First-principles data

r²SCAN+rVV10 gives Nb₃W₂Si₃C (No. 12) a shear modulus of 127 GPa and an elastic modulus of 324 GPa.
DFT (r2SCAN) gives the neutral O vacancy in NaSr₃Mn₄O₁₂ (No. 164) (O-rich conditions) an E_form of -0.02 eV.
r²SCAN+rVV10 gives Zr3Pb2C2 (R-3m) a shear modulus of 70 GPa and an elastic modulus of 175 GPa.
DFT (r2SCAN) gives YPd₂Sb (No. 225) a mass per unit volume of 9.05 g/cm^3, an energy above the lowest-energy combination of other phases of 120 meV atom⁻¹, an E_coh per atom of 4.61 eV/atom and an electronic DOS g(EF) of 0.29 per eV per atom.